Computed values

germanium(IV) selenide (GeSe<sub>2</sub>) [P-3m1]
functional: a learned potential, on a structure that the potential relaxed and DFT didn't
volume of the MLFF-optimized structure without DFT optimization: 22.33 A^3/atom
MLFF formation energy E<sub>form</sub> of the MLFF-optimised structure without DFT re-optimisation: -0.193 eV/atom
MLIP energy above competing phases (MLIP-relaxed structure, no DFT relaxation): 133 meV per atom
experimental value: GeSe2 (phase not stated): formation enthalpy = -0.322 eV/atom (single crystal, 298.15 K, mean of two discrepant calorimetric methods, uncertainty 12 kJ/mol, fluorine combustion)

Ba2NiGe2 [C2/m]
functional: a learned potential, on a structure that the potential relaxed and DFT didn't
volume of the MLFF-optimized structure without DFT optimization: 28.69 A^3/atom
MLFF formation energy E<sub>form</sub> of the MLFF-optimised structure without DFT re-optimisation: -0.511 eV/atom
MLIP energy above competing phases (MLIP-relaxed structure, no DFT relaxation): 84 meV per atom

BaMgW<sub>2</sub>O<sub>8</sub> [P-3m1]
functional: a learned potential, on a structure that the potential relaxed and DFT didn't
volume of the MLFF-optimized structure without DFT optimization: 16.70 A^3/atom
MLFF formation energy E<sub>form</sub> of the MLFF-optimised structure without DFT re-optimisation: -2.686 eV/atom
MLIP energy above competing phases (MLIP-relaxed structure, no DFT relaxation): 57 meV per atom

KBaAlSi<sub>3</sub>O<sub>9</sub> [P-1]
functional: a learned potential, on a structure that the potential relaxed and DFT didn't
volume of the MLFF-optimized structure without DFT optimization: 16.96 A^3/atom
MLFF formation energy E<sub>form</sub> of the MLFF-optimised structure without DFT re-optimisation: -3.187 eV/atom
MLIP energy above competing phases (MLIP-relaxed structure, no DFT relaxation): 72 meV per atom

RhGeTe [P2<sub>1</sub>/c]
functional: a learned potential, on a structure that the potential relaxed and DFT didn't
volume of the MLFF-optimized structure without DFT optimization: 19.55 A^3/atom
MLFF formation energy E<sub>form</sub> of the MLFF-optimised structure without DFT re-optimisation: -0.558 eV/atom
MLIP energy above competing phases (MLIP-relaxed structure, no DFT relaxation): 8 meV per atom

Nb<sub>16</sub>Si<sub>15</sub>B [Cmm2]
functional: a learned potential, on a structure that the potential relaxed and DFT didn't
volume of the MLFF-optimized structure without DFT optimization: 14.97 A^3/atom
MLFF formation energy E<sub>form</sub> of the MLFF-optimised structure without DFT re-optimisation: -0.578 eV/atom
MLIP energy above competing phases (MLIP-relaxed structure, no DFT relaxation): 85 meV per atom

YMg<sub>23</sub> [P-62m]
functional: a learned potential, on a structure that the potential relaxed and DFT didn't
volume of the MLFF-optimized structure without DFT optimization: 23.20 A^3/atom
MLFF formation energy E<sub>form</sub> of the MLFF-optimised structure without DFT re-optimisation: 0.000 eV/atom
MLIP energy above competing phases (MLIP-relaxed structure, no DFT relaxation): 15 meV per atom